Simulation summary

When SiH3 adsorbed on Si-terminated C54-TiSi2(111) is calculated with r²SCAN+rVV10//rev-vdW-DF2 (remark: the same calculation in rev-vdW-DF2 missed its lab check), the formation energy w.r.t. SiH$_{4}$(g) + H$_{2}$(g) is -0.43 eV.

We ran transition-state theory on rev-vdW-DF2//r²SCAN+rVV10 on the reaction [C5H7O2]* + Hf(NMe2)4 → NMe2* + [C5H7O2]Hf(NMe2)3* (Hf(NMe2)4 = tetrakis(dimethylamido)hafnium) at a full inhibitor layer of acetylacetone (enol) (bound by Hacac + OH* → C5H7O2* + H2O; 3.3 per nm²) on amorphous HfO$_{2}$ surface bearing 6.7 OH groups per nm² (1.19 nm² slab cell, gas phase at 10 Pa) (remark: not checked against measurements; a product has no bond to the surface, and might desorb; from a constrained structure, not a true saddle; one patch of a glass that a learned potential made; with estimated vibrations) and found that its log10 of the reverse rate constant in s⁻¹ at 250 °C is -5.2.

When a surface Si atom (bonded to 4 Ni and Si, and to C of the adsorbate; 0.2 Å above the adsorbate-free surface's top heavy atom) beside intact adsorbed acetone on clean (010)-oriented NiSi surface (Pnma convention, b shorter than a and c) (adsorbate coverage of 0.89 per nm²) is calculated with PBEsol ΔSCF on r²SCAN+rVV10 geometries (remark: its lab check passed, but had no case like this; the thin slab distorts; the surface is metastable, as it has a lower form), the Si 2p3/2 core-electron binding energy (CEBE) from E$_{F}$ on a scale anchored to one measured line is 99.42 eV and the Si 2p3/2 relative binding energy (substrate line set to zero) is -0.35 eV.

When the gas-phase reaction PH2(NH2) → PH2 + NH2 is calculated with ωB97M(2)//PBE0-D3(BJ) (remark: not checked against measurements), the bond dissociation enthalpy (BDE) at 298 K is 324.4 kJ/mol.

We ran rev-vdW-DF2 on SiCl$_{2}$ surface species on a TaSi$_{2}$(10$\bar{1}$2) slab with silicon termination and found that its ΔZPVE on adsorption is 0.04 eV, its adsorbate net charge from Bader charge analysis is -0.22 e, its adsorbate-induced work function change, one adsorbate per 1.53 nm² is 0.14 eV and its wavenumber of the stiffest harmonic adsorbate mode is 516 cm⁻¹.

When the reaction PH2(tBu) → C4H10P* + H* (by P-H scission, with the H going to the surface's O, opening one of the surface's Si-O bonds; PH2(tBu) = (tert-butyl)phosphine) on amorphous SiO2 with 4.1 OH per nm² (1.45 nm² cell, gas at 10 Pa) is calculated with transition-state theory on HSE06-D3(BJ)//r²SCAN+rVV10 (remark: r2SCAN+rVV10 missed its lab check on sticking probabilities; a lower path may exist; one patch of a glass that a learned potential made; the slab has a lower form; with estimated vibrations), the Arrhenius activation energy of the reaction from the adsorbed state at 250 °C is 2.54 eV, the log10 of the rate constant from the adsorbed state in s⁻¹ at 250 °C is -13.3, the log10 of the reverse rate constant in s⁻¹ at 250 °C is 1.3 and the log10 of the forward rate per site in s⁻¹ at 250 °C, ignoring the reverse reaction is -17.3.

When CH adsorbed on Si-precovered Ir(111) with 16.5 Si atoms per nm² (simulation cell of 1.03 nm² in the surface plane) is calculated with r²SCAN+rVV10//rev-vdW-DF2 (remark: the same calculation in rev-vdW-DF2 missed its lab check on clean surfaces; the surface itself rearranges; the layer rearranges into a lower form than its reference; the layer has a lower arrangement that the search missed; the layer is metastable), the formation energy w.r.t. CH$_{4}$(g) + H$_{2}$(g) is -0.10 eV and the change in E$_{ads}$ with respect to the pristine surface (positive = less strongly bound) is -0.51 eV.

We ran DFT (r2SCAN) on a substrate-free layer, 0.62 nm thick, parallel to the (111) plane of Cu in Fm$\bar{3}$m, #225 (3 atomic layers thick, [10$\bar{1}$] transport at 300 K, states projected onto atom-centered spheres) and found that its ballistic conductance projected onto layer 1 from the top, normalized to the total is 34.9 % and its ballistic conductance projected onto layer 2 from the top, normalized to the total is 30.1 %.

We ran DFT (r2SCAN) on Ir substituting for Si in beta-Si$_{3}$N$_{4}$ in P6$_{3}$/m, #176 (M$_{tot}$ = 2 μ_B at q = -1, M$_{tot}$ = 1 μ_B at q = -2) (remark: the spin is unsure; the carrier changes its orbital on the way; such barriers missed their lab check, and real ones can be far lower) and found that its activation barrier for capture of a hole at charge -2, Marcus model is 2.06 eV.

When an isolated Ga⁰–W⁰ atom pair (lowest state found, head-on (180° c.m. scattering), c.m. energies) is calculated with scalar-relativistic Hartree-Fock (remark: not checked against measurements; lacks spin-orbit coupling, which matters here), the minimum internuclear distance at a collision energy of 1 eV is 2.194 Å, the minimum internuclear distance at a collision energy of 3 eV is 1.989 Å, the minimum internuclear distance at a collision energy of 10 eV is 1.703 Å, the minimum internuclear distance at a collision energy of 30 eV is 1.421 Å and the minimum internuclear distance at a collision energy of 100 eV is 1.127 Å.

When the reaction MoClI(g) + e⁻ → MoI⁺(g) + Cl(g) + 2e⁻ is calculated with r²SCAN-D4//ωB97X-D3(BJ) (remark: not checked against measurements), the 0 K thermochemical limit for the reaction is 11.74 eV.

When off-center O on the Ti site in Ti$_{5}$Si$_{3}$ in P6$_{3}$/mcm, #193 (4d Wyckoff site of Ti) is calculated with DFT (PBEsol) (remark: not checked against measurements), the defect formation energy relative to the lowest-energy O site at the Ti-rich limit where a native defect becomes spontaneous is 6.52 eV, the defect formation energy relative to the lowest-energy O site at the Si-rich limit where a native defect becomes spontaneous is 5.10 eV and the formation energy relative to the most stable O site, at the midpoint of the chemical potential range is 5.81 eV.

We ran PBE0-D3(BJ)//ωB97X-D3(BJ) on the gas-phase dissociative electron attachment e⁻ + ZnH(OSiMe3) → Zn(OSiMe3) + H⁻ (remark: not checked against measurements) and found that its 0 K thermochemical limit for the reaction is 2.77 eV.

We ran LAK on r²SCAN geometries on an O atom (bonded to 1 In, 1 Ga and 1 Zn; to 1 In, 1 Ga and 2 Zn without the defect; 2.94 Å from the defect) at interstitial H (charge -1; as a hydroxyl; nearest metals Ga at 2.4 Å, Zn at 2.6 Å, In at 2.8 Å, Zn at 3.3 Å and Zn at 3.4 Å) in reduced-density amorphous InGaZnO$_{4}$ (ρ = 4.75 g cm⁻³) (remark: such values missed their lab check; a learned potential made the glass; metals trap two of the electrons, and in HSE06 such forms are almost never as stable as charge +1; includes a lasting rearrangement of the glass) and found that its ¹⁷O quadrupole coupling constant (C_Q) is 4.45 MHz.

When the reaction Si-O + H2O → Si-OH + H-O of one molecule with one Si-O bond in amorphous HfSiO$_{4}$ network (one reaction site chosen for a low transition state: 1.59 Å bond, attacked Si 4-fold coordinated by O, leaving O linked to 1 Si and 1 Hf at 117° from the bond) is calculated with r²SCAN+rVV10 (remark: barely checked against measurements; a learned potential made the glass; other bonds change too; probably about 0.2 eV too low, to judge by coupled cluster on molecules; the search is unsure in glasses with a metal; includes the molecule's move from another atom, where it may react more easily; the attacked bond doesn't fully break), the barrier height from the molecule's lowest-energy configuration adjacent to the bond is 1.37 eV.

When gaseous YCp3⁻ (doublet, anion of: tris(cyclopentadienyl)yttrium) is calculated with ωB97X-D3(BJ) (remark: more diffuse functions might bind the anion more), the length of the shortest bond between central Y and ligand C is 2.691 Å, the center-to-ligand d$_{max}$(Y–C) is 2.715 Å and the angle subtended at Y by the centres of the cyclopentadienyl rings is 120 degrees.

We ran a collision-limit estimate on CCSD(T)//PBE0-D3(BJ) on the gas-phase reaction [PbMe2]2 → 2 PbMe2 (remark: not checked against measurements) and found that its upper limit of log10 k∞ (k∞ in s⁻¹) at 200 °C is 11.9 and its upper limit of log10 k∞ (k∞ in s⁻¹) at 300 °C is 12.9.

When an O atom (bonded to 1 In, 1 Ga and 1 Zn at 1.85 to 2.16 Å) in amorphous In-Ga-Zn-O (In:Ga:Zn = 4:2:3) (melt-quench model no. 5, without defects) is calculated with r²SCAN with semicore states (remark: such values missed their lab check; a learned potential made the glass), the ¹⁷O quadrupole coupling constant (C_Q) is 4.63 MHz.

We ran r²SCAN + T-matrix and Boltzmann transport on Zr substituting for Al in corundum (Al$_{2}$O$_{3}$) (defect charge +1, conc. 1E20 cm-3, w/o free-carrier scattering, directional avg.) (remark: this method missed its lab check on dopants that give free carriers; the defect's scattering is probably a little low) and found that its κ$_{L}$ (300 K, defect IFC perturbation only) is 32.2 W m⁻¹ K⁻¹.

When an isolated Xe⁰–Pb⁰ atom pair (spin-polarized (unrestricted), lowest state found) is calculated with scalar-relativistic Hartree-Fock (remark: unlike r2SCAN's), the excess of α over β electrons at an interatomic distance of 0.6 Å is 2, the excess of α over β electrons at an interatomic distance of 0.7 Å is 6 and the excess of α over β electrons at an interatomic distance of 0.8 Å is 6.

We ran harmonic transition-state theory on optB88-vdW//rev-vdW-DF2 on the reaction MoO2Br2* + Si* → MoO2Br* + SiBr* on Mo(110) precovered with 10.7 Si per nm² (1.12 nm² cell) (remark: the same calculation in rev-vdW-DF2 missed its lab check on clean surfaces' barriers; an adsorbed state may be short-lived; the surface itself rearranges; only an estimate, as no saddle converged; may be too fast, as any rise to the separated fragments isn't counted) and found that its log10 of the site-normalized forward rate constant in s⁻¹ at unit coverages, 200 °C is 7.8, its log10 of the site-normalized forward rate constant in s⁻¹ at unit coverages, 300 °C is 8.5 and its log10 of the site-normalized forward rate constant in s⁻¹ at unit coverages, 400 °C is 8.9.

When the gas-phase dissociation Ge(OMe)4⁻ → Ge(OMe)3⁻ + OCH3 is calculated with ωB97M-V//ωB97X-D3(BJ) (remark: not checked against measurements), the energy change on dissociation at 0 K is 1.20 eV.

When an isolated pair of neutral F and Te atoms (lowest electronic state found, relative to the separate atoms) is calculated with scalar-relativistic ωB97M-V (remark: not checked against measurements), the E$_{int}$ at R = 1.1 Å is 43.49 eV, the E$_{int}$ at R = 1.2 Å is 23.97 eV, the E$_{int}$ at R = 1.3 Å is 12.11 eV, the E$_{int}$ at R = 1.4 Å is 5.003 eV, the E$_{int}$ at R = 1.5 Å is 0.813 eV and the E$_{int}$ at R = 1.6 Å is -1.578 eV.

When the reaction SiBrI* → SiBr* + I* on Si-terminated NbSi2(10-12) is calculated with harmonic transition-state theory on optB88-vdW//rev-vdW-DF2 (remark: the same calculation in rev-vdW-DF2 missed its lab check on barriers; the saddle has no imaginary mode on a rigid slab; the surface itself rearranges), the base-10 logarithm of the forward reaction rate constant in s⁻¹ at 200 °C is 12.9, the base-10 logarithm of the forward reaction rate constant in s⁻¹ at 300 °C is 12.8, the base-10 logarithm of the forward reaction rate constant in s⁻¹ at 400 °C is 12.7 and the 300 °C reverse rate constant per site at unit coverages, log10(k/s⁻¹) is 4.9.

We ran r²SCAN + Landauer transport on P at the Σ3 (111)[1$\bar{1}$0] symmetric tilt grain boundary in bcc W (interstitial solute, N/A = 2.87 nm⁻²) (remark: this method missed its lab check on pure metals' clean boundaries; the functionals differ widely on the added resistance; may not be converged; the boundary changed form in its last relaxation) and found that its RA_doped − RA_clean is 0.030 fΩ m², its RA product is 1.50 fΩ m², its mean electron reflection probability is 55.8 % and its G/A (Landauer) is 0.3732 ×10¹⁵ S/m².

When tetragonal P42/nmc Hf$_{0.5}$Zr$_{0.5}$O$_{2}$ with Lu substituting 6.25% of the cation sites and charge-compensating vacancies on 1.56% of the O sites (0% biaxial strain relative to the polar phase's (111) plane, lowest-energy orientation for this phase, one Hf$_{15}$Zr$_{15}$Lu$_{2}$O$_{63}$ SQS cell) is calculated with r²SCAN+rVV10, the V/N$_{cation}$ is 33.36 Å3 and the mean biaxial stress (tension positive) is 0.3 GPa.

We ran LAK on r²SCAN geometries on an O atom (bonded to 1 In, 1 Ga and 1 Zn; 1.55 Å from the defect) at interstitial H (charge -1; as a hydroxyl; nearest metals Ga at 2.3 Å, In at 2.4 Å, Ga at 2.6 Å, Zn at 2.6 Å and In at 2.6 Å) in amorphous In-Ga-Zn-O (In:Ga:Zn = 1:2:1) (remark: such values missed their lab check; a learned potential made the glass; metals trap two of the electrons, and in HSE06 such forms are almost never as stable as charge +1; includes a lasting rearrangement of the glass) and found that its ¹⁷O quadrupole coupling constant (C_Q) is 3.98 MHz.

We ran r²SCAN-D4//ωB97X-D3(BJ) on the gas-phase dissociative electron attachment e⁻ + SnCl3(OtBu) → SnCl2(OtBu)⁻ + Cl (remark: not checked against measurements) and found that its 0 K thermochemical limit for the reaction is -0.09 eV.

When interstitial O in amorphous In-Ga-Zn oxide (In:Ga:Zn = 2:1:3) (at a site where it rests at charge 0 as a peroxide ion, with O bonded to In at 2.16 Å, In at 2.25 Å, In at 2.29 Å, and O bonded to Zn at 2.07 Å, Zn at 2.10 Å) is calculated with HSE06 (relaxed in HSE06) (remark: a learned potential made the glass; not checked against measurements, and a related check on crystals missed; one site in one model; includes a lasting rearrangement of the glass), the charge-state transition level (-2/0) referenced to the VBM is 1.48 eV.

We ran ωB97M-V//ωB97X-D3(BJ) on the gas-phase dissociation SiCpF2 → SiCpF + F (remark: not checked against measurements) and found that its bond strength (BDE, 0 K) is 4.13 eV.

When the gas-phase dissociative ionization e⁻ + Zr(OtBu)4 → Zr(OtBu)3 + OtBu⁺ (rearranged) + 2 e⁻ is calculated with ωB97M-V//ωB97X-D3(BJ) (remark: not checked against measurements), the 0 K thermochemical limit for the reaction is 10.87 eV.

When an isolated Be⁰–Sc⁰ atom pair (lowest state found, head-on (180° c.m. scattering), c.m. energies) is calculated with scalar-relativistic Hartree-Fock (remark: not checked against measurements), the minimum internuclear distance at a collision energy of 1000 eV is 0.2822 Å and the minimum internuclear distance at a collision energy of 3000 eV is 0.1597 Å.